cubic Co in Fm-3m, interstitial O paired with Cu substituting for Co, 108-site supercell | r2SCAN (remark: not checked against measurements; r2SCAN overstates cobalt's moment; only an order of magnitude, with no vibrational entropy) | log₁₀ K_eq for the pairing reaction X + Y ⇌ XY at 100 °C (dilute limit, concentrations normalized per host atom) 1.6 | log₁₀ K_eq for the pairing reaction X + Y ⇌ XY at 400 °C (dilute limit, concentrations normalized per host atom) 1.3
cubic Mo in Im-3m, Cu_Mo–P_Mo defect pair, 108-site supercell | PBEsol on rescaled r2SCAN geometries (remark: not checked against measurements; may not be converged with the k-mesh; only an order of magnitude, with no vibrational entropy) | log₁₀ K_eq for the pairing reaction X + Y ⇌ XY at 100 °C (dilute limit, concentrations normalized per host atom) 2.9 | log₁₀ K_eq for the pairing reaction X + Y ⇌ XY at 400 °C (dilute limit, concentrations normalized per host atom) 2.0
cubic Rh in Fm-3m, F-O complex (off-center substitutional F at the Rh site, interstitial O), 108-site supercell | r2SCAN (remark: not checked against measurements; may include binding to the vacancy beside F; the interaction reaches far, so further shells and periodic images may matter; only an order of magnitude, with no vibrational entropy) | log₁₀ K_eq for the pairing reaction X + Y ⇌ XY at 100 °C (dilute limit, concentrations normalized per host atom) 16.2 | log₁₀ K_eq for the pairing reaction X + Y ⇌ XY at 400 °C (dilute limit, concentrations normalized per host atom) 8.9
cubic Al in Fm-3m, interstitial N paired with Ru substituting for Al, 108-site supercell | PBEsol on rescaled r2SCAN geometries (remark: not checked against measurements; may not be converged with the k-mesh; only an order of magnitude, with no vibrational entropy) | log₁₀ K_eq for the pairing reaction X + Y ⇌ XY at 100 °C (dilute limit, concentrations normalized per host atom) 1.5 | log₁₀ K_eq for the pairing reaction X + Y ⇌ XY at 400 °C (dilute limit, concentrations normalized per host atom) 1.3
hexagonal Ru in P6₃/mmc, Ti_Ru–S_Ru defect pair, 96-site supercell | r2SCAN (remark: not checked against measurements; only an order of magnitude, with no vibrational entropy) | log₁₀ K_eq for the pairing reaction X + Y ⇌ XY at 100 °C (dilute limit, concentrations normalized per host atom) 5.1 | log₁₀ K_eq for the pairing reaction X + Y ⇌ XY at 400 °C (dilute limit, concentrations normalized per host atom) 3.2
tetragonal CuAl₂ in I4/mcm, interstitial H paired with Mn substituting for Cu, θ phase structure, 96-site supercell | PBEsol on rescaled r2SCAN geometries (remark: not checked against measurements; the functionals find different magnetic states; only an order of magnitude, with no vibrational entropy) | log₁₀ K_eq for the pairing reaction X + Y ⇌ XY at 100 °C (dilute limit, concentrations normalized per host atom) 5.8 | log₁₀ K_eq for the pairing reaction X + Y ⇌ XY at 400 °C (dilute limit, concentrations normalized per host atom) 3.8
Ir in Fm-3m, F-O pair (F off-centre on a vacant Ir site and O off-centre on a vacant Ir site), 108-site supercell | RPBE on rescaled r2SCAN geometries (remark: not checked against measurements; may include binding to the vacancies beside the guests; the two sharing one site, which wasn't tried, may be lower; the interaction reaches far, so further shells and periodic images may matter; only an order of magnitude, with no vibrational entropy) | log₁₀ K_eq for the pairing reaction X + Y ⇌ XY at 100 °C (dilute limit, concentrations normalized per host atom) 18.5 | log₁₀ K_eq for the pairing reaction X + Y ⇌ XY at 400 °C (dilute limit, concentrations normalized per host atom) 10.3